Relaxed structures from a DFT study of Ge on Si's site near the interface of amorphous SiO2 on amorphous InGaZnO4

They can include metastable forms and reference structures, such as a clean host or a free molecule. Learned potentials proposed many of the starting structures, and made any amorphous part.

A periodic cell (Ga20GeIn20O150Si34Zn20, charge +3, net moment 1 μB), relaxed in r2SCAN:
245
Lattice="11 0 0 0 11 0 0 0 26.3236" pbc="T T T"
O 6.48 4.407 0.116
Si 9.45 10.044 0.057
O 4.566 2.52 0.248
O 7.78 9.922 0.25
O 9.998 0.512 0.251
O 7.065 1.806 0.359
Zn 9.1 2.097 0.523
O 1.521 7.547 0.538
Ga 6.425 0.129 0.731
Zn 0.41 5.85 0.667
O 9.483 6.059 0.794
In 5.289 5.942 0.937
O 2.103 2.732 1.016
O 6.737 7.391 0.991
O 2.957 10.653 1.099
O 10.081 9.043 1.2
In 8.65 7.603 1.844
Ga 0.803 8.627 2.037
O 9.044 3.205 2.111
In 1.978 1.075 2.303
Zn 2.665 4.047 2.379
O 0.865 4.864 2.358
O 5.881 10.786 2.436
Zn 4.239 9.591 2.514
O 4.205 5.335 2.595
Ga 10.595 3.608 2.948
O 2.534 8.468 2.939
O 5.929 2.819 3.115
O 10.754 7.439 3.134
O 0.711 10.325 3.083
Zn 7.781 2.426 3.287
O 0.446 2.061 3.43
O 3.108 2.602 3.629
O 8.04 8.549 3.604
O 3.413 10.972 3.675
Ga 5.456 4.466 3.772
Zn 3.583 7.049 3.826
Zn 7.247 10.271 3.792
O 6.899 5.594 3.867
In 4.99 1.245 4.088
Zn 0.583 5.928 4.113
O 8.458 0.817 4.155
O 5.034 8.263 4.233
Ga 2.075 9.868 4.283
In 10.528 0.619 4.641
O 10.194 4.471 4.59
Zn 6.698 7.391 4.773
In 9.74 8.172 4.83
O 2.333 6.095 4.928
Ga 2.466 2.16 5.299
O 6.136 10.906 5.301
O 4.678 4.574 5.444
In 8.223 4.903 5.41
O 1.584 0.555 5.546
O 7.124 3.116 5.608
O 10.512 9.814 5.707
O 8.399 6.931 5.826
O 2.532 8.973 5.784
O 4.184 1.875 6.026
Zn 4.967 9.312 5.965
O 0.061 6.963 6.083
In 7.774 1.193 6.32
Ga 3.077 4.968 6.3
O 9.955 1.81 6.352
O 1.762 3.541 6.369
Zn 10.74 3.613 6.388
Ga 1.758 7.495 6.54
Ga 5.529 3.48 6.754
O 6.129 7.976 6.993
O 9.318 4.758 7.306
In 1.98 10.452 7.341
O 2.904 6.385 7.45
Ga 9.917 6.57 7.541
O 8.139 10.5 7.469
Zn 9.988 9.795 7.58
O 4.189 10.139 7.599
Ga 4.447 0.956 7.747
O 6.075 1.81 7.685
O 6.481 4.882 7.708
O 3.912 3.905 7.903
Ga 7.453 8.845 7.916
O 9.159 8.105 8.245
O 1.425 8.611 8.227
O 2.668 1.237 8.316
Zn 10.22 1.632 8.366
Ga 2.286 3.037 8.434
Zn 5.615 6.616 8.361
O 8.407 2.24 8.548
O 0.202 10.978 8.517
Ga 7.87 4.039 8.643
O 0.442 3.2 8.767
O 0.302 6.103 8.764
In 2.219 6.927 9.41
Ga 6.765 1.479 9.465
O 4.281 7.628 9.484
O 6.82 9.138 9.643
Ga 10.704 4.64 9.687
O 4.976 0.701 9.76
Zn 4.753 4.115 9.803
In 4.725 9.595 9.789
O 8.879 4.931 9.935
O 6.527 3.296 10.025
Zn 0.827 9.593 9.984
O 3.046 3.053 10.231
O 6.256 6.156 10.415
O 3.434 5.559 10.577
O 2.75 10.097 10.713
O 7.606 0.732 10.941
In 3.015 1.115 10.88
O 10.268 10.357 10.855
In 8.297 9.648 10.995
O 1.318 8.006 11.076
Ga 7.898 5.92 11.199
O 0.487 4.996 11.326
Ga 4.732 6.755 11.28
O 9.76 2.569 11.412
Zn 2.314 4.268 11.53
O 8.93 7.37 11.677
Ga 10.532 0.938 11.835
In 7.752 2.689 11.858
O 1.224 1.628 11.95
O 4.746 8.538 12.003
In 0.113 6.924 12.372
O 5.687 2.63 12.499
Zn 10.564 3.879 12.642
O 7.637 4.695 12.566
In 2.674 8.957 12.716
O 7.565 9.505 12.944
O 3.56 1.116 12.983
O 4.536 5.756 13.028
O 9.879 0.063 13.381
O 2.168 6.887 13.364
Si 5.035 1.481 13.495
O 2.424 4.177 13.451
Ga 5.736 9.157 13.531
Zn 8.521 7.907 13.602
O 5.894 0.148 13.66
O 10.26 5.53 13.683
O 10.417 8.429 13.703
O 1.359 10.241 13.701
In 5.988 4.413 13.837
Zn 7.882 0.205 13.946
Si 3.087 5.635 13.868
In 1.838 1.999 13.974
O 8.188 2.136 14.033
O 10.82 2.697 14.135
Si 10.84 9.932 14.127
O 6.603 7.655 14.338
O 4.056 9.194 14.472
O 5.063 2.634 14.664
Si 9.438 2.602 14.997
Si 9.792 5.5 15.237
O 3.472 5.644 15.434
O 8.673 6.698 15.405
O 9.089 4.082 15.548
O 6.416 5.263 15.572
Si 7.018 6.725 15.623
O 10.439 10.112 15.695
O 2.18 1.975 15.928
Si 4.044 9.633 16.06
O 9.716 1.613 16.234
O 0.056 5.722 16.192
O 5.403 10.502 16.214
O 7.927 10.793 16.269
O 2.759 10.486 16.491
Si 9.526 0.059 16.628
O 4.461 3.674 16.911
Si 3.647 5.06 16.945
O 6.653 7.433 17.009
O 4.194 8.378 17.04
Si 6.548 0.137 17.136
Si 2.48 0.967 17.134
O 6.305 1.731 17.259
O 2.161 4.829 17.55
Si 0.676 5.464 17.659
Si 5.256 7.463 17.846
Si 4.996 2.498 17.874
O 4.507 6.038 17.912
O 3.8 1.411 17.987
O 1.252 0.878 18.177
O 9.853 10.809 18.17
O 0.772 6.918 18.354
O 10.704 4.494 18.515
O 6.622 10.474 18.597
Si 10.928 0.657 19.066
O 5.449 3.136 19.288
O 5.754 8.064 19.266
O 10.184 2.053 19.402
O 2.781 8.17 19.57
Si 10.485 3.572 19.822
Si 1.426 7.3 19.769
Si 6.003 9.591 19.8
O 4.515 10.071 20.246
O 0.264 10.867 20.419
O 3.264 3.669 20.597
Si 4.86 3.827 20.617
O 1.813 5.952 20.566
O 0.4 8.222 20.613
O 5.134 5.422 20.728
O 0.783 3.552 20.767
O 9.286 4.165 20.767
Si 3.497 8.948 20.809
O 6.935 9.706 21.101
Si 2.01 4.479 21.185
Si 0.745 9.637 21.34
O 2.336 9.695 21.645
O 4.258 7.826 21.706
O 5.459 3.091 21.917
Si 5.132 6.492 21.94
O 6.694 6.853 22.127
Si 9.046 3.913 22.339
O 7.986 2.731 22.557
Si 6.944 10.254 22.639
O 6.255 0.721 22.74
O 2.169 4.679 22.791
O 0 9.676 22.757
Si 6.461 2.303 22.88
O 9.054 7.866 22.895
O 8.514 10.47 23.018
O 10.44 3.56 23.091
O 8.539 5.257 23.153
Si 7.901 6.782 23.153
O 4.552 5.769 23.294
Si 9.583 9.328 23.396
O 6.287 9.194 23.643
Si 3.106 5.342 23.921
O 6.152 2.792 24.401
O 2.45 6.709 24.526
Si 10.844 3.61 24.64
O 7.406 6.813 24.723
O 1.134 2.691 24.944
O 9.767 9.276 24.998
O 3.062 0.982 25.084
O 3.354 4.267 25.134
O 2.808 9.29 25.204
O 0.486 4.97 25.265
O 9.416 3.423 25.447
In 6.258 8.496 25.531
In 8.313 5.197 25.701
Si 2.716 7.752 25.723
Ge 2.886 2.635 25.751
Si 3.458 10.626 25.878
Si 6.007 2.876 25.993
O 5.105 10.355 25.998
O 4.252 7.444 26.285

A periodic cell (Ga20GeIn20O150Si34Zn20, charge +4), relaxed in r2SCAN:
245
Lattice="11 0 0 0 11 0 0 0 26.3236" pbc="T T T"
O 4.885 10.215 0.053
Zn 9.421 2.076 0.2
O 6.556 4.412 0.179
O 7.726 9.832 0.231
Si 9.397 10.013 0.172
O 7.164 1.719 0.323
O 4.75 2.527 0.347
O 1.525 7.476 0.517
Zn 0.316 5.861 0.629
Ga 6.42 0.091 0.736
O 9.829 0.407 0.82
O 2.188 2.653 0.93
O 2.28 10.489 0.858
In 5.308 5.883 0.959
O 6.574 7.488 1.125
O 9.403 6.017 1.192
O 10.059 8.906 1.18
O 9.174 3.157 1.867
In 8.506 7.651 1.938
Ga 0.933 8.656 1.962
In 1.912 0.999 2.228
O 0.931 4.818 2.268
Zn 2.704 3.989 2.353
O 6.066 10.805 2.499
O 4.258 5.275 2.626
Zn 4.609 9.41 2.694
Ga 10.634 3.59 2.849
Zn 7.887 2.311 2.944
O 2.739 8.45 2.851
O 6.061 2.814 3.136
O 0.755 10.248 3.133
O 10.987 7.488 3.172
O 0.478 2.045 3.374
O 3.524 10.936 3.42
O 3.163 2.558 3.579
O 8.105 8.575 3.733
Ga 5.562 4.45 3.798
Zn 3.645 6.981 3.788
O 6.96 5.641 3.905
Zn 7.409 10.334 3.871
In 5.04 1.24 4.043
Zn 0.687 5.892 4.023
O 8.539 0.91 4.154
Ga 2.24 9.835 4.18
O 5.128 8.201 4.272
O 10.268 4.448 4.512
In 10.614 0.613 4.636
In 9.91 8.17 4.809
O 2.395 6.083 4.925
Zn 6.802 7.391 4.928
Ga 2.539 2.171 5.268
O 6.183 10.91 5.304
O 4.739 4.564 5.446
In 8.336 4.877 5.362
O 1.7 0.538 5.46
O 7.176 3.176 5.693
O 2.634 8.983 5.729
O 10.511 9.852 5.745
O 8.546 6.906 5.835
O 4.244 1.851 5.988
Zn 5.024 9.329 5.979
O 0.152 6.964 6.098
In 7.839 1.247 6.308
O 10.04 1.825 6.346
O 1.827 3.537 6.343
Ga 3.139 4.962 6.3
Zn 10.821 3.631 6.357
Ga 1.856 7.502 6.502
Ga 5.601 3.514 6.783
O 6.23 7.964 6.945
O 9.398 4.76 7.298
In 2.025 10.468 7.287
O 2.987 6.393 7.436
Ga 9.972 6.597 7.524
O 8.157 10.554 7.503
Zn 10.017 9.842 7.608
O 4.249 10.129 7.598
Ga 4.508 0.95 7.718
O 6.125 1.817 7.685
O 6.525 4.921 7.758
O 3.971 3.907 7.904
Ga 7.512 8.873 7.913
O 1.518 8.622 8.192
O 2.739 1.238 8.293
Zn 10.309 1.642 8.349
O 9.21 8.133 8.251
Ga 2.36 3.031 8.447
Zn 5.663 6.621 8.381
O 8.489 2.247 8.528
O 0.29 10.989 8.496
Ga 7.942 4.049 8.625
O 0.519 3.215 8.77
O 0.344 6.133 8.773
Ga 6.831 1.453 9.444
In 2.269 6.944 9.386
O 4.344 7.62 9.479
O 6.857 9.093 9.636
Ga 10.752 4.657 9.665
O 5.047 0.681 9.756
Zn 4.84 4.127 9.816
In 4.765 9.588 9.798
O 8.925 4.925 9.949
O 6.616 3.276 9.992
Zn 0.89 9.609 9.951
O 3.131 3.056 10.24
O 6.258 6.096 10.448
O 3.45 5.576 10.576
O 2.799 10.099 10.719
O 10.321 10.326 10.846
O 7.704 0.698 10.911
In 3.103 1.116 10.893
In 8.377 9.568 10.961
O 1.349 8.013 11.059
Ga 7.91 5.878 11.226
O 0.516 4.976 11.326
Ga 4.758 6.734 11.324
O 9.798 2.538 11.426
Zn 2.354 4.27 11.515
O 8.927 7.355 11.675
Ga 10.585 0.899 11.82
In 7.774 2.692 11.84
O 1.27 1.62 11.935
O 4.765 8.527 12.017
O 5.74 2.552 12.418
In 0.148 6.917 12.356
Zn 10.602 3.854 12.632
O 7.634 4.67 12.601
In 2.693 8.967 12.717
O 7.593 9.493 12.916
O 3.603 1.079 12.987
O 4.56 5.727 13.047
O 9.891 0.055 13.372
O 2.432 4.183 13.443
O 2.192 6.889 13.355
Si 5.077 1.507 13.513
Ga 5.739 9.182 13.539
O 10.261 5.509 13.641
Zn 8.521 7.894 13.608
O 5.936 0.14 13.658
O 10.412 8.412 13.674
O 1.353 10.22 13.707
Zn 7.908 0.22 13.829
In 5.954 4.274 13.865
Si 3.107 5.635 13.877
In 1.913 2.027 13.952
O 8.214 2.121 14.03
O 10.855 2.682 14.127
Si 10.832 9.911 14.126
O 6.617 7.683 14.333
O 4.072 9.22 14.493
O 5.006 2.572 14.72
Si 9.471 2.575 14.995
Si 9.796 5.482 15.198
O 3.468 5.653 15.447
O 8.663 6.674 15.362
O 9.116 4.06 15.535
O 6.397 5.264 15.538
Si 7.007 6.716 15.606
O 10.388 10.059 15.682
O 2.184 2.032 15.93
O 0.067 5.748 16.128
Si 4.058 9.684 16.077
O 9.75 1.572 16.216
O 5.398 10.572 16.245
O 7.912 10.794 16.356
O 2.76 10.536 16.485
Si 9.515 0.026 16.637
O 4.476 3.743 17
Si 3.632 5.107 16.976
O 6.648 7.423 16.996
Si 2.494 1.013 17.134
O 4.213 8.442 17.076
Si 6.539 0.175 17.199
O 6.326 1.773 17.336
O 2.138 4.905 17.563
Si 0.639 5.508 17.62
Si 5.013 2.543 17.926
O 4.484 6.096 17.939
Si 5.267 7.499 17.861
O 3.801 1.461 17.993
O 1.246 0.959 18.149
O 9.905 10.773 18.165
O 0.656 6.96 18.323
O 10.666 4.505 18.427
O 6.552 10.512 18.668
Si 10.917 0.713 19.029
O 10.1 2.078 19.29
O 5.767 8.074 19.289
O 5.434 3.143 19.371
O 2.666 8.123 19.596
Si 10.431 3.587 19.734
Si 1.241 7.36 19.763
Si 5.934 9.601 19.853
O 4.416 10.015 20.26
O 0.313 0.018 20.414
O 3.21 4.009 20.407
O 0.237 8.375 20.521
Si 4.795 3.913 20.633
O 0.745 3.505 20.662
O 9.243 4.203 20.656
O 1.461 6.029 20.651
O 5.317 5.439 20.826
Si 3.394 8.898 20.828
Si 1.872 4.542 21.112
O 6.815 9.718 21.195
Si 0.664 9.73 21.311
O 4.136 7.765 21.725
O 2.243 9.657 21.67
O 5.107 3.092 21.992
Si 5.089 6.503 22.024
Si 8.908 4.003 22.216
O 7.716 2.935 22.363
O 6.554 7.058 22.385
O 6.13 0.811 22.69
O 2.063 4.58 22.723
O 10.874 9.832 22.695
Si 6.808 10.344 22.704
Si 6.277 2.397 22.845
O 10.237 3.519 23.036
O 8.501 5.397 22.96
O 8.979 8.017 23.042
O 8.369 10.583 23.105
Si 7.883 6.862 23.238
O 4.441 5.7 23.307
Si 9.512 9.502 23.443
O 6.095 9.41 23.801
Si 3.005 5.185 23.868
O 6.061 2.809 24.409
Si 10.376 3.62 24.639
O 2.29 6.468 24.579
O 7.464 6.843 24.843
O 3.192 4.018 25.005
O 9.858 9.609 25.019
O 3.165 0.893 25.094
O 2.856 9.113 25.094
O 8.803 3.371 25.206
O 10.678 5.099 25.252
O 0.087 2.415 25.446
In 6.129 8.45 25.568
Si 2.69 7.594 25.665
Ge 3.189 2.484 25.835
In 8.445 5.309 25.882
Si 3.272 10.466 25.909
Si 6.186 2.88 26
O 4.24 7.239 26.147

A periodic cell (Ga20GeIn20O150Si34Zn20, charge -1, net moment 1 μB), relaxed in r2SCAN:
245
Lattice="11 0 0 0 11 0 0 0 26.3236" pbc="T T T"
Si 9.338 10.055 0.121
O 4.818 10.244 0.078
O 7.652 9.935 0.187
O 9.787 0.53 0.439
O 6.771 1.861 0.376
O 1.534 7.481 0.501
Zn 8.882 2.141 0.592
O 4.652 3.654 0.578
Zn 0.44 5.776 0.608
Ga 6.331 0.136 0.755
O 2.093 2.561 0.827
O 2.172 10.506 0.804
In 5.364 5.757 0.908
O 9.536 6.027 0.985
O 6.617 7.434 1.141
O 10.004 9.005 1.19
In 8.599 7.545 1.931
Ga 0.891 8.668 1.947
Zn 2.971 3.898 2.059
In 1.915 0.996 2.243
O 9.06 3.219 2.175
O 1.046 4.754 2.23
O 6.082 10.785 2.514
O 4.293 5.376 2.679
Zn 4.646 9.362 2.713
O 2.689 8.433 2.832
Ga 10.692 3.603 2.886
O 10.934 7.448 3.114
O 0.743 10.233 3.14
O 6.019 2.836 3.171
O 0.458 2.013 3.363
O 3.534 10.902 3.352
O 3.154 2.521 3.479
Zn 7.875 2.469 3.473
Zn 3.662 6.977 3.744
O 8.15 8.53 3.707
Ga 5.572 4.505 3.792
O 7.027 5.631 3.924
Zn 7.413 10.279 3.901
In 5.048 1.202 4.029
Zn 0.784 5.896 3.962
O 8.568 0.818 4.25
Ga 2.256 9.816 4.159
O 5.13 8.203 4.261
O 10.357 4.507 4.529
In 10.65 0.596 4.682
In 9.949 8.17 4.821
O 2.429 6.124 4.949
Zn 6.824 7.39 4.905
Ga 2.564 2.202 5.206
O 6.165 10.877 5.307
O 1.762 0.548 5.409
In 8.399 4.926 5.402
O 4.779 4.574 5.457
O 7.287 3.135 5.599
O 2.67 8.994 5.718
O 10.608 9.822 5.791
O 4.269 1.884 5.943
O 8.599 6.945 5.902
Zn 5.022 9.303 5.977
O 0.203 6.978 6.114
O 10.116 1.843 6.337
O 1.875 3.553 6.308
Zn 10.871 3.638 6.35
Ga 3.173 4.974 6.298
In 7.927 1.223 6.376
Ga 1.905 7.514 6.524
Ga 5.646 3.492 6.745
O 6.209 7.926 6.943
O 9.454 4.752 7.319
In 2.001 10.477 7.263
O 3.04 6.385 7.457
Ga 10.001 6.612 7.518
O 8.181 10.483 7.486
O 6.146 1.812 7.639
O 4.249 10.134 7.592
Ga 4.515 0.955 7.68
O 6.599 4.899 7.674
Zn 10.048 9.81 7.661
O 4.018 3.898 7.916
Ga 7.521 8.807 7.888
O 2.754 1.254 8.229
O 1.579 8.604 8.185
O 9.22 8.109 8.319
Zn 10.37 1.646 8.363
Zn 5.647 6.587 8.353
O 8.499 2.204 8.482
Ga 2.401 3.031 8.456
O 0.329 10.982 8.485
Ga 7.974 4.016 8.61
O 0.564 3.232 8.773
O 0.364 6.146 8.791
Ga 6.836 1.45 9.429
In 2.287 6.947 9.409
O 4.357 7.614 9.503
O 6.839 9.072 9.6
O 5.045 0.701 9.714
Ga 10.778 4.662 9.668
In 4.763 9.598 9.74
Zn 4.85 4.105 9.841
O 6.633 3.287 9.942
O 8.945 4.883 9.954
Zn 0.937 9.638 9.981
O 3.141 3.036 10.258
O 6.276 6.081 10.44
O 3.478 5.555 10.6
O 2.847 10.108 10.752
O 7.684 0.686 10.887
In 8.374 9.604 10.877
O 10.323 10.309 10.868
In 3.155 1.118 10.963
O 1.388 7.998 11.097
Ga 7.924 5.842 11.223
O 0.54 4.968 11.333
Ga 4.777 6.729 11.318
O 9.777 2.514 11.424
Zn 2.367 4.26 11.539
O 8.968 7.295 11.663
Ga 10.582 0.888 11.81
In 7.745 2.679 11.803
O 1.279 1.591 11.965
O 4.763 8.492 12.05
In 0.136 6.904 12.342
O 5.72 2.513 12.37
Zn 10.58 3.83 12.612
O 7.613 4.651 12.605
In 2.694 8.931 12.717
O 7.573 9.467 12.807
O 3.61 1.107 13.057
O 4.569 5.721 13.093
O 9.935 0.063 13.408
O 2.183 6.867 13.404
Si 5.111 1.534 13.546
O 2.455 4.167 13.475
Zn 8.51 7.899 13.542
Ga 5.762 9.198 13.518
Zn 7.916 0.221 13.63
O 10.227 5.497 13.638
O 5.937 0.132 13.663
O 10.404 8.391 13.695
O 1.374 10.16 13.77
In 5.953 4.218 13.898
Si 3.114 5.626 13.902
In 1.904 2.023 13.981
O 8.22 2.104 14.005
Si 10.835 9.888 14.139
O 10.864 2.693 14.152
O 6.65 7.76 14.406
O 4.084 9.222 14.508
O 5.093 2.528 14.796
Si 9.466 2.547 14.97
Si 9.757 5.451 15.181
O 8.656 6.645 15.419
O 9.09 4.026 15.54
O 6.354 5.299 15.543
O 3.418 5.656 15.495
Si 7.004 6.729 15.623
O 10.366 10.026 15.704
O 2.108 2.023 15.967
O 0.048 5.692 16.11
Si 4.058 9.698 16.071
O 9.72 1.55 16.215
O 5.377 10.605 16.284
O 2.745 10.521 16.505
O 7.897 10.763 16.479
Si 9.5 0.008 16.644
Si 3.591 5.13 17.02
O 6.658 7.405 17.049
Si 2.475 1.009 17.132
O 4.391 3.752 17.077
O 4.223 8.462 17.087
Si 6.516 0.197 17.239
O 6.32 1.798 17.389
O 2.09 4.971 17.639
Si 0.575 5.533 17.614
Si 4.968 2.533 17.935
Si 5.263 7.51 17.87
O 3.794 1.422 18.003
O 4.453 6.123 17.977
O 1.277 0.938 18.219
O 9.931 10.765 18.176
O 0.548 7.027 18.253
O 10.577 4.574 18.464
O 6.477 10.556 18.729
Si 10.919 0.724 19.034
O 10.078 2.089 19.257
O 5.733 8.098 19.316
O 5.366 3.089 19.415
O 2.581 8.164 19.556
Si 10.336 3.6 19.731
Si 1.147 7.419 19.687
Si 5.868 9.625 19.891
O 4.338 10.007 20.294
O 3.131 4.029 20.399
O 0.258 0.06 20.46
O 1.363 6.062 20.528
O 0.156 8.422 20.48
O 0.656 3.55 20.65
Si 4.711 3.865 20.654
O 9.101 4.128 20.659
O 5.279 5.376 20.838
Si 3.323 8.87 20.82
Si 1.784 4.604 21.052
O 6.719 9.774 21.248
Si 0.597 9.747 21.321
O 4.057 7.698 21.676
O 2.174 9.613 21.682
O 4.95 3.029 22.019
Si 5.029 6.453 22.02
Si 8.805 3.979 22.245
O 6.493 7.006 22.372
O 7.528 3.033 22.493
O 1.93 4.741 22.647
O 10.824 9.829 22.713
O 6.069 0.83 22.836
Si 6.747 10.361 22.78
O 8.911 8.042 22.851
Si 6.101 2.428 22.979
O 10.142 3.45 22.972
O 8.515 5.42 22.978
O 8.328 10.602 23.106
Si 7.846 6.893 23.208
O 4.373 5.648 23.284
Si 9.438 9.478 23.423
Si 2.91 5.178 23.841
O 6.084 9.364 23.84
O 5.786 2.868 24.504
Si 10.562 3.444 24.545
O 2.302 6.484 24.59
O 0.714 2.324 24.714
O 3.029 3.89 24.81
O 7.557 6.909 24.812
O 9.722 9.414 25
O 3.175 0.911 25.09
O 2.858 9.115 25.087
O 10.913 4.919 25.166
O 9.133 3.161 25.304
Ge 2.304 2.416 25.432
In 8.69 5.257 25.638
In 6.164 8.438 25.649
Si 2.727 7.599 25.687
Si 3.227 10.485 25.912
Si 5.961 3.17 26.088
O 4.269 7.23 26.152
O 6.864 4.529 26.302

A periodic cell (Ga20GeIn20O150Si34Zn20), relaxed in r2SCAN:
245
Lattice="11 0 0 0 11 0 0 0 26.3236" pbc="T T T"
O 6.567 4.416 0.042
Si 9.416 9.98 0.114
O 4.536 2.659 0.206
O 7.742 9.895 0.242
O 9.983 0.426 0.381
O 7.028 1.795 0.354
Zn 9.093 2.038 0.534
O 1.475 7.576 0.525
Ga 6.404 0.124 0.726
Zn 0.316 5.893 0.651
In 5.249 5.86 0.789
O 2.091 2.734 1.032
O 6.581 7.431 1.04
O 9.375 5.967 1.074
O 2.961 10.671 1.102
O 9.997 8.937 1.237
In 8.487 7.556 1.921
O 9.049 3.146 2.126
Ga 0.772 8.616 2.057
In 1.981 1.085 2.302
O 0.864 4.878 2.325
Zn 2.668 4.064 2.368
O 5.886 10.787 2.435
O 4.232 5.339 2.537
Zn 4.263 9.574 2.542
Ga 10.596 3.626 2.925
O 2.54 8.475 2.916
O 5.938 2.845 3.096
O 0.707 10.327 3.061
O 10.807 7.454 3.2
Zn 7.787 2.44 3.344
O 0.459 2.081 3.431
O 3.12 2.613 3.618
Ga 5.477 4.503 3.739
O 8.018 8.545 3.677
O 3.423 10.977 3.664
Zn 3.59 7.049 3.788
Zn 7.237 10.277 3.816
O 6.915 5.637 3.905
In 4.993 1.27 4.073
Zn 0.607 5.921 4.116
O 8.463 0.798 4.156
O 5.028 8.275 4.217
Ga 2.076 9.875 4.267
In 10.537 0.628 4.631
O 10.197 4.488 4.573
O 2.375 6.054 4.875
Zn 6.682 7.4 4.87
In 9.765 8.177 4.853
Ga 2.472 2.169 5.287
O 6.114 10.922 5.295
O 4.702 4.577 5.42
In 8.235 4.913 5.436
O 1.602 0.559 5.51
O 7.153 3.108 5.558
O 10.539 9.823 5.71
O 2.546 8.979 5.762
O 8.455 6.932 5.882
Zn 4.936 9.332 5.94
O 4.194 1.894 6.006
O 0.106 6.953 6.091
In 7.822 1.21 6.328
O 9.982 1.825 6.311
Ga 3.095 4.974 6.272
O 1.781 3.552 6.355
Zn 10.761 3.611 6.362
Ga 1.775 7.531 6.582
Ga 5.544 3.481 6.731
O 6.13 7.954 6.94
O 9.362 4.751 7.307
In 1.959 10.472 7.331
O 2.921 6.376 7.434
O 8.134 10.463 7.408
Ga 9.938 6.576 7.535
O 6.087 1.811 7.643
O 6.545 4.898 7.624
Zn 9.997 9.817 7.601
O 4.185 10.135 7.583
Ga 4.458 0.952 7.727
O 3.948 3.917 7.901
Ga 7.464 8.813 7.876
O 1.476 8.593 8.214
O 2.69 1.258 8.267
O 9.173 8.106 8.256
Zn 10.275 1.628 8.359
Ga 2.32 3.043 8.439
Zn 5.628 6.59 8.351
O 8.429 2.217 8.476
O 0.243 10.972 8.48
Ga 7.898 4.023 8.615
O 0.479 3.211 8.77
O 0.315 6.115 8.777
Ga 6.777 1.48 9.423
In 2.241 6.932 9.419
O 4.31 7.608 9.469
O 6.819 9.103 9.597
O 4.989 0.696 9.712
Ga 10.723 4.642 9.683
Zn 4.778 4.088 9.838
In 4.73 9.586 9.762
O 6.566 3.313 9.932
O 8.895 4.897 9.933
Zn 0.853 9.628 10.009
O 3.07 3.042 10.237
O 6.27 6.125 10.411
O 3.45 5.55 10.587
O 2.793 10.104 10.722
O 7.633 0.709 10.853
In 3.076 1.119 10.943
In 8.317 9.665 10.917
O 10.274 10.34 10.895
O 1.35 7.991 11.087
Ga 7.9 5.848 11.227
O 0.502 4.974 11.329
Ga 4.76 6.723 11.302
O 9.744 2.527 11.434
Zn 2.324 4.256 11.539
O 8.955 7.29 11.675
In 7.719 2.652 11.829
Ga 10.548 0.909 11.86
O 1.244 1.616 11.975
O 4.757 8.512 11.994
O 5.688 2.517 12.339
In 0.118 6.91 12.361
Zn 10.548 3.847 12.63
O 7.599 4.641 12.589
In 2.685 8.938 12.703
O 7.585 9.497 12.858
O 3.578 1.097 13.02
O 4.566 5.722 13.05
O 9.91 0.072 13.449
O 2.188 6.874 13.372
Si 5.078 1.526 13.504
O 2.45 4.173 13.464
Zn 8.513 7.903 13.548
Ga 5.758 9.195 13.49
O 5.918 0.138 13.629
O 10.273 5.507 13.684
O 10.407 8.408 13.71
O 1.371 10.182 13.725
Zn 7.895 0.207 13.85
In 5.932 4.205 13.884
Si 3.117 5.633 13.873
In 1.901 2.029 14.002
O 8.208 2.125 14.043
O 10.855 2.699 14.147
Si 10.846 9.904 14.147
O 6.617 7.71 14.333
O 4.078 9.212 14.461
O 5.044 2.515 14.755
Si 9.469 2.578 14.992
Si 9.777 5.483 15.223
O 8.652 6.669 15.388
O 6.378 5.271 15.517
O 3.445 5.667 15.456
O 9.112 4.056 15.567
Si 6.995 6.716 15.574
O 10.452 10.061 15.728
O 2.05 2.005 15.994
Si 4.067 9.678 16.031
O 9.751 1.59 16.237
O 0.027 5.748 16.198
O 5.424 10.538 16.226
O 7.946 10.79 16.323
O 2.781 10.533 16.46
Si 9.547 0.041 16.634
O 4.444 3.734 16.983
Si 3.626 5.1 16.966
O 6.64 7.414 16.98
O 4.198 8.431 17.032
Si 6.565 0.173 17.148
Si 2.483 0.991 17.142
O 6.339 1.765 17.303
O 2.137 4.872 17.575
Si 0.646 5.487 17.658
Si 5.254 7.495 17.818
Si 5.008 2.53 17.869
O 4.464 6.099 17.935
O 3.818 1.435 17.974
O 9.891 10.8 18.182
O 1.316 0.826 18.258
O 0.728 6.939 18.37
O 10.683 4.512 18.52
O 6.616 10.512 18.62
Si 10.952 0.649 19.084
O 5.757 8.089 19.243
O 5.456 3.144 19.308
O 10.214 2.055 19.388
O 2.752 8.197 19.565
Si 10.487 3.577 19.821
Si 1.404 7.32 19.773
Si 5.997 9.605 19.798
O 4.506 10.082 20.248
O 0.231 10.88 20.468
O 3.271 3.714 20.608
Si 4.871 3.838 20.631
O 1.804 5.979 20.574
O 0.384 8.237 20.628
O 0.794 3.569 20.751
O 9.284 4.145 20.764
O 5.17 5.429 20.772
Si 3.484 8.961 20.803
O 6.923 9.68 21.107
Si 2.004 4.505 21.194
Si 0.73 9.644 21.37
O 4.251 7.835 21.685
O 2.328 9.704 21.652
O 5.446 3.076 21.924
Si 5.128 6.512 21.973
O 6.673 6.888 22.216
Si 9.053 3.889 22.346
O 7.985 2.7 22.52
Si 6.939 10.23 22.646
O 6.257 0.701 22.708
O 2.152 4.706 22.796
O 0 9.656 22.793
Si 6.466 2.284 22.871
O 9.061 7.841 22.913
O 8.509 10.435 23.026
O 10.438 3.569 23.093
O 8.484 5.226 23.117
Si 7.909 6.758 23.21
O 4.504 5.824 23.321
Si 9.58 9.3 23.43
O 6.267 9.195 23.661
Si 3.047 5.41 23.938
O 6.143 2.749 24.383
O 2.328 6.771 24.477
Si 10.839 3.676 24.671
O 7.492 6.801 24.797
O 1.142 2.795 24.923
O 9.762 9.265 25.029
O 3.08 1.024 25.101
O 3.28 4.399 25.196
O 10.878 5.222 25.207
O 2.777 9.326 25.204
O 9.392 3.238 25.405
In 6.232 8.477 25.546
Ge 2.782 2.696 25.721
In 8.562 5.165 25.708
Si 2.655 7.782 25.699
Si 3.445 10.661 25.881
Si 6.011 2.9 25.974
O 5.087 10.353 25.989
O 4.195 7.403 26.193
